{"compound": "bare Si(100) in the p(2×2) buckled-dimer reconstruction", "system": "F atom (in C4F6, which has no bond to the surface; bonded to C; F-C 1.30 Å; one of 2 alike) of reacted octafluorocyclobutane (split into C4F6 (with no bond to the surface) and 2 × F (on Si)), θ = 0.85 nm⁻²", "method": "HSE06 ΔSCF on r²SCAN+rVV10 geometries", "remark": "its lab check passed, but had no case like this; other products may be lower; less sure, as electrons probably drifted into a level that the hole pulls down", "core-level F 1s binding energy (from the vacuum level of the adsorbate-free surface, calibrated to one measured line) [eV]": 693.96}
{"compound": "bare α-Al2O3(0001)", "system": "F atom (bonded to Al of the surface; one of 2 alike) of reacted SiF2 (split into Si (on O) and 2 × F (on Al)), coverage 0.73 per nm²", "method": "PBEsol ΔSCF on r²SCAN+rVV10 geometries", "remark": "its lab check passed, but had no case like this; other products may be lower", "core-level F 1s binding energy (from the vacuum level of the adsorbate-free surface, calibrated to one measured line) [eV]": 688.99}
{"compound": "TiN(111) slab capped by a complete O plane in place of the next N plane, with one O–H bond per three capping O atoms", "system": "F atom (bonded to Ti of the surface; one of 2 alike) of reacted XeF2 (split into Xe (with no bond to the surface) and 2 × F (on Ti)), θ = 1.08 nm⁻²", "method": "r²SCAN ΔSCF on r²SCAN+rVV10 geometries", "remark": "its lab check passed, but had no case like this; an idealized termination; other products may be lower", "core-level F 1s binding energy (from the Fermi level, calibrated to one measured line) [eV]": 684.75}
{"compound": "amorphous SiO2 surface with Si-CH3 species at an areal density of 4.1 nm⁻²", "system": "F atom (in BF2; bonded to B; one of 2 alike) of reacted BF3 (split into CH3BF2 (with CH3 from the slab, with no bond to the surface) and F (on Si)), θ = 0.69 nm⁻²", "method": "PBEsol ΔSCF on r²SCAN+rVV10 geometries", "remark": "its lab check passed, but had no case like this; one small patch, and a learned potential made the glass; other products may be lower", "core-level F 1s binding energy (from the vacuum level of the adsorbate-free surface, calibrated to one measured line) [eV]": 691.81}
{"compound": "bare AlN(10-10)", "system": "F atom (in F3S; bonded to S; one of 3 alike) of reacted SF6 (split into F3S (on N) and 3 × F (on Al)), coverage 1.08 per nm²", "method": "r²SCAN ΔSCF on r²SCAN+rVV10 geometries", "remark": "its lab check passed, but had no case like this; other products may be lower; less sure, as electrons probably drifted into a level that the hole pulls down", "core-level F 1s binding energy (from the vacuum level of the adsorbate-free surface, calibrated to one measured line) [eV]": 694.28}
{"compound": "gaseous trifluoromethane (CHF3)", "system": "F atom (bonded to C; one of 3 alike), molecule in isolation", "method": "r²SCAN ΔSCF on r²SCAN+rVV10 geometries", "core-level F 1s binding energy (from the vacuum level, calibrated to one measured line) [eV]": 694.56, "core-level F 1s binding-energy shift (relative to F bonded to H in gaseous HF) [eV]": 0.25, "initial-state part of the F 1s shift (relative to F bonded to H in gaseous HF) [eV]": 1.29, "final-state (screening) part of the F 1s shift (relative to F bonded to H in gaseous HF) [eV]": -1.04}
{"compound": "bare RuAl(110) surface", "system": "F atom (bonded to Al and Ru of the surface) of reacted CF (split into C (on Al and Ru) and F (on Al and Ru)), θ = 1.00 nm⁻²", "method": "PBEsol ΔSCF on r²SCAN+rVV10 geometries", "remark": "its lab check passed, but had no case like this; other products may be lower", "core-level F 1s binding energy (from the Fermi level, calibrated to one measured line) [eV]": 684.27}
{"compound": "bare Mo(110) surface", "system": "F atom (bonded to W, and to Mo of the surface; one of 3 alike) of intact adsorbed WF6, θ = 0.89 nm⁻²", "method": "PBEsol ΔSCF on r²SCAN+rVV10 geometries", "remark": "its lab check passed, but had no case like this; partly dissociated, with a bond stretched by over 18%; at best metastable, as a reacted form is lower", "core-level F 1s binding energy (from the Fermi level, calibrated to one measured line) [eV]": 684.84}
{"compound": "pristine (-111) facet of m-HfO2", "system": "F atom (bonded to 2 Hf of the surface) of the adsorbed product of the step MoF6 → MoF5* + F*, θ = 0.76 nm⁻²", "method": "PBEsol ΔSCF on r²SCAN+rVV10 geometries", "remark": "its lab check passed, but had no case like this; the product may have lower forms", "core-level F 1s binding energy (from the vacuum level of the adsorbate-free surface, calibrated to one measured line) [eV]": 690.27}
{"compound": "bare W(110)", "system": "F atom (bonded to 2 W of the surface; one of 2 alike) of reacted hexafluorobutadiene (split into 3 × F (on W) and C4F3 (on W)), coverage 0.88 per nm²", "method": "RPBE ΔSCF on r²SCAN+rVV10 geometries", "remark": "its lab check passed, but had no case like this; other products may be lower", "core-level F 1s binding energy (from the Fermi level, calibrated to one measured line) [eV]": 684.18}
{"compound": "bare monoclinic ZrO2(-111)", "system": "F atom (in C5HF6O2; bonded to C; one of 6 alike) of reacted hexafluoroacetylacetone (enol) (split into C5HF6O2 (on Zr) and H (on O)), coverage 0.75 per nm²", "method": "HSE06 ΔSCF on r²SCAN+rVV10 geometries", "remark": "its lab check passed, but had no case like this; other products may be lower", "core-level F 1s binding energy (from the vacuum level of the adsorbate-free surface, calibrated to one measured line) [eV]": 693.32}
{"compound": "bare NiSi(010), in the setting Pnma, whose b is the shortest axis", "system": "F atom (in F5Mo; bonded to Mo, and to Si of the surface; one of 2 alike) of reacted MoF6 (split into F4Mo (on Ni and Si) and 2 × F (on Si)), coverage 0.89 per nm²", "method": "PBEsol ΔSCF on r²SCAN+rVV10 geometries", "remark": "its lab check passed, but had no case like this; the thin slab distorts; the surface is metastable, as it has a lower form; other products may be lower", "core-level F 1s binding energy (from the Fermi level, calibrated to one measured line) [eV]": 685.12}